DFT results

1. hexagonal Al1 S7 V1 Y3 in P63, #173: r2SCAN shifted to the HSE06 gap long-wavelength index of refraction 2.48, high-frequency dielectric constant ε∞ 6.16, RI at 589 nm 2.62, zero-frequency electronic birefringence Δn(0) 0.033, Δn(589 nm) 0.056, photon energy hν at the 1 per micron onset of direct absorption 2.85 eV
2. AlNb4Te4Se4 in F-43m: r2SCAN+rVV10 shifted to the HSE06 gap long-wavelength index of refraction 3.56, high-frequency dielectric constant ε∞ 12.7, RI at 589 nm 3.14, photon energy hν at the 1 per micron onset of direct absorption 1.09 eV, theoretical optical absorption onset relative to Eg 0.19 eV, photon energy hν at the 10 per micron onset of direct absorption 1.18 eV
3. triclinic Na2Ni(SeO4)2·2H2O in P-1, #2: r2SCAN+U shifted to the HSE06 gap long-wavelength index of refraction 1.68, high-frequency dielectric constant ε∞ 2.82, RI at 589 nm 1.70, zero-frequency electronic birefringence Δn(0) 0.022, Δn(589 nm) 0.021, Vd 51
4. tetragonal Mn1 O4 Zn2 in P4322, #95: r2SCAN+U shifted to the HSE06 gap long-wavelength index of refraction 2.24, high-frequency dielectric constant ε∞ 5.01, RI at 589 nm 2.35, zero-frequency electronic birefringence Δn(0) 0.021, Δn(589 nm) 0.025, Vd 15
5. monoclinic Cs1 Mo1 Na1 S4 in P21/m, #11: r2SCAN+rVV10 shifted to the HSE06 gap long-wavelength index of refraction 2.36, high-frequency dielectric constant ε∞ 5.55, RI at 589 nm 2.69, zero-frequency electronic birefringence Δn(0) 0.037, Δn(589 nm) 0.128, photon energy hν at the 1 per micron onset of direct absorption 2.50 eV
6. rhombohedral At1 Br2 Rb1 in R-3m, #166: r2SCAN+rVV10 shifted to the HSE06 gap long-wavelength index of refraction 1.76, high-frequency dielectric constant ε∞ 3.09, RI at 589 nm 1.83, zero-frequency electronic birefringence Δn(0) 0.585, Δn(589 nm) 0.716, photon energy hν at the 1 per micron onset of direct absorption 3.23 eV
7. monoclinic SmNbO4: r2SCAN shifted to the HSE06 gap long-wavelength index of refraction 2.09, high-frequency dielectric constant ε∞ 4.37, RI at 589 nm 2.13, zero-frequency electronic birefringence Δn(0) 0.099, Δn(589 nm) 0.109, Vd 36
8. monoclinic F1 Mn1 O4 Tc1 in C2/m, #12: r2SCAN+U shifted to the HSE06 gap long-wavelength index of refraction 2.05, high-frequency dielectric constant ε∞ 4.22, RI at 589 nm 2.26, zero-frequency electronic birefringence Δn(0) 0.100, Δn(589 nm) 0.171, photon energy hν at the 1 per micron onset of direct absorption 2.24 eV
9. monoclinic Na2 Sc1 Se4 Tb1 in P2/m, #10: r2SCAN shifted to the HSE06 gap long-wavelength index of refraction 2.42, high-frequency dielectric constant ε∞ 5.88, RI at 589 nm 2.62, zero-frequency electronic birefringence Δn(0) 0.170, Δn(589 nm) 0.253, photon energy hν at the 1 per micron onset of direct absorption 3.10 eV
10. monoclinic Ba3 Cu2 K2 S10 Sb2 in C2/m, #12: r2SCAN+rVV10 shifted to the HSE06 gap long-wavelength index of refraction 2.40, high-frequency dielectric constant ε∞ 5.76, RI at 589 nm 2.61, zero-frequency electronic birefringence Δn(0) 0.258, Δn(589 nm) 0.313, photon energy hν at the 1 per micron onset of direct absorption 2.33 eV
11. Ag4PbP10 in R3m: r2SCAN shifted to the HSE06 gap long-wavelength index of refraction 3.33, high-frequency dielectric constant ε∞ 11.1, RI at 589 nm 4.31, zero-frequency electronic birefringence Δn(0) 0.033, Δn(589 nm) 0.325, photon energy hν at the 1 per micron onset of direct absorption 1.79 eV
12. monoclinic Cl6 Na2 V1 in P21/c, #14: r2SCAN+U shifted to the HSE06 gap long-wavelength index of refraction 1.92, high-frequency dielectric constant ε∞ 3.70, RI at 589 nm 2.06, zero-frequency electronic birefringence Δn(0) 0.057, Δn(589 nm) 0.093, photon energy hν at the 1 per micron onset of direct absorption 2.54 eV
13. C25H28N2O12S2 in P1: r2SCAN+rVV10 shifted to the HSE06 gap long-wavelength index of refraction 1.75, high-frequency dielectric constant ε∞ 3.08, RI at 589 nm 1.83, zero-frequency electronic birefringence Δn(0) 0.430, Δn(589 nm) 0.552, Vd 12
14. monoclinic C11H10BrNO2 in P21, #4: r2SCAN+rVV10 shifted to the HSE06 gap long-wavelength index of refraction 1.80, high-frequency dielectric constant ε∞ 3.23, RI at 589 nm 1.85, zero-frequency electronic birefringence Δn(0) 0.319, Δn(589 nm) 0.358, Vd 21
15. monoclinic H5 Na3 Rb2 in C2/m, #12: r2SCAN shifted to the HSE06 gap long-wavelength index of refraction 1.64, high-frequency dielectric constant ε∞ 2.70, RI at 589 nm 1.69, zero-frequency electronic birefringence Δn(0) 0.005, Δn(589 nm) 0.007, Vd 18
16. trigonal As1 Mg1 O6 Sb1 in P-31c, #163: r2SCAN shifted to the HSE06 gap long-wavelength index of refraction 1.85, high-frequency dielectric constant ε∞ 3.41, RI at 589 nm 1.87, zero-frequency electronic birefringence Δn(0) 0.085, Δn(589 nm) 0.088, Vd 51
17. trigonal Ca1 Mg2 O8 P2 in P-3, #147: r2SCAN shifted to the HSE06 gap long-wavelength index of refraction 1.54, high-frequency dielectric constant ε∞ 2.38, RI at 589 nm 1.55, zero-frequency electronic birefringence Δn(0) 0.001, Δn(589 nm) 0.001, Vd 78
18. hcp Xe in P63/mmc, #194: r2SCAN+rVV10 shifted to the HSE06 gap long-wavelength index of refraction 1.56, high-frequency dielectric constant ε∞ 2.42, RI at 589 nm 1.57, zero-frequency electronic birefringence Δn(0) 0.000, Δn(589 nm) 0.000, Vd 50; vs experimental value: Xe (solid, Fm-3m): refractive index 1.49 (at 488 nm, 60 K), electronic permittivity 2.22 (low-frequency optical dielectric constant of bulk solid)
19. monoclinic Cl1 O4 Re1 Sr1 in C2/m, #12: r2SCAN shifted to the HSE06 gap long-wavelength index of refraction 1.80, high-frequency dielectric constant ε∞ 3.22, RI at 589 nm 1.84, zero-frequency electronic birefringence Δn(0) 0.055, Δn(589 nm) 0.060, Vd 27
20. orthorhombic Cd1 Cs1 S3 Y1 in Cmcm, #63: r2SCAN+rVV10 shifted to the HSE06 gap long-wavelength index of refraction 2.17, high-frequency dielectric constant ε∞ 4.71, RI at 589 nm 2.26, zero-frequency electronic birefringence Δn(0) 0.105, Δn(589 nm) 0.127, Vd 17
21. trigonal Br6 Cs1 Sc1 Sr1 in P-31c, #163: r2SCAN+rVV10 shifted to the HSE06 gap long-wavelength index of refraction 1.70, high-frequency dielectric constant ε∞ 2.89, RI at 589 nm 1.74, zero-frequency electronic birefringence Δn(0) 0.010, Δn(589 nm) 0.011, Vd 28
22. monoclinic As1 Cl6 Cu1 Tl1 in C2, #5: r2SCAN+rVV10 shifted to the HSE06 gap long-wavelength index of refraction 2.10, high-frequency dielectric constant ε∞ 4.43, RI at 589 nm 2.66, zero-frequency electronic birefringence Δn(0) 0.142, Δn(589 nm) 0.862, photon energy hν at the 1 per micron onset of direct absorption 2.08 eV
23. cubic Fr2 I6 K1 Sc1 in Fm-3m, #225: r2SCAN+rVV10 shifted to the HSE06 gap long-wavelength index of refraction 1.89, high-frequency dielectric constant ε∞ 3.59, RI at 589 nm 1.97, Vd 16, photon energy hν at the 1 per micron onset of direct absorption 3.75 eV, theoretical optical absorption onset relative to Eg 0.22 eV
24. cubic Ac1 Au3 O12 Sc4 in Im-3, #204: r2SCAN shifted to the HSE06 gap long-wavelength index of refraction 2.26, high-frequency dielectric constant ε∞ 5.11, RI at 589 nm 2.34, Vd 21, photon energy hν at the 1 per micron onset of direct absorption 3.54 eV, theoretical optical absorption onset relative to Eg 0.19 eV
25. FrGdTe2 in R-3m: r2SCAN+rVV10 shifted to the HSE06 gap long-wavelength index of refraction 2.51, high-frequency dielectric constant ε∞ 6.30, RI at 589 nm 2.87, zero-frequency electronic birefringence Δn(0) 0.092, Δn(589 nm) 0.230, photon energy hν at the 1 per micron onset of direct absorption 2.39 eV
26. triclinic C8H8N2S in P-1, #2: r2SCAN+rVV10 shifted to the HSE06 gap long-wavelength index of refraction 1.92, high-frequency dielectric constant ε∞ 3.68, RI at 589 nm 2.03, zero-frequency electronic birefringence Δn(0) 0.666, Δn(589 nm) 0.831, Vd 8.3
27. InSb3S6 in Cmc21: r2SCAN+rVV10 shifted to the HSE06 gap long-wavelength index of refraction 3.01, high-frequency dielectric constant ε∞ 9.06, RI at 589 nm 3.66, zero-frequency electronic birefringence Δn(0) 0.220, Δn(589 nm) 0.398, photon energy hν at the 1 per micron onset of direct absorption 2.05 eV
28. orthorhombic Br5 Cl1 Cs2 V1 in Fmm2, #42: r2SCAN+U+rVV10 shifted to the HSE06 gap long-wavelength index of refraction 2.06, high-frequency dielectric constant ε∞ 4.23, RI at 589 nm 2.58, zero-frequency electronic birefringence Δn(0) 0.049, Δn(589 nm) 0.268, photon energy hν at the 1 per micron onset of direct absorption 1.88 eV
29. La2CBr2 in R-3m: r2SCAN+rVV10 shifted to the HSE06 gap long-wavelength index of refraction 2.65, high-frequency dielectric constant ε∞ 7.02, RI at 589 nm 2.46, zero-frequency electronic birefringence Δn(0) 0.282, Δn(589 nm) 0.387, photon energy hν at the 1 per micron onset of direct absorption 1.11 eV
30. monoclinic Ag1 Br4 Cu1 in C2/c, #15: r2SCAN+rVV10 shifted to the HSE06 gap long-wavelength index of refraction 3.72, high-frequency dielectric constant ε∞ 13.8, zero-frequency electronic birefringence Δn(0) 3.380, Δn(589 nm) 1.043, photon energy hν at the 1 per micron onset of direct absorption 1.10 eV, theoretical optical absorption onset relative to Eg 0.11 eV
31. NH4VO3 in Pbcm: r2SCAN+rVV10 shifted to the HSE06 gap long-wavelength index of refraction 1.89, high-frequency dielectric constant ε∞ 3.56, RI at 589 nm 1.93, zero-frequency electronic birefringence Δn(0) 0.143, Δn(589 nm) 0.148, Vd 26; vs experimental value: refractive index 1.925 (at 589 nm, greatest principal value)
32. Li2Cu3(SeO3)2(SeO4)2 in C2/c: r2SCAN shifted to the HSE06 gap long-wavelength index of refraction 1.81, high-frequency dielectric constant ε∞ 3.27, RI at 589 nm 1.84, zero-frequency electronic birefringence Δn(0) 0.139, Δn(589 nm) 0.157, Vd 31